DFT results

Calculations on a surface As atom (bonded to H and 3 Ga; 0.4 Å below the adsorbate-free surface's top heavy atom) beside the adsorbed product of the step MeOH → OMe* + H* (MeOH dissociates at a bond to H) on bare (110) face of GaAs (adsorbed at an areal density of 0.74/nm²) with HSE06 ΔSCF on r²SCAN+rVV10 geometries (remark: its lab check passed, but had no case like this; its calibration, in a metal, may not carry over; the product may have lower forms) yield an As 3d5/2 binding energy (referenced to the vacuum level of the adsorbate-free surface, calibrated to one measured line) of 46.38 eV.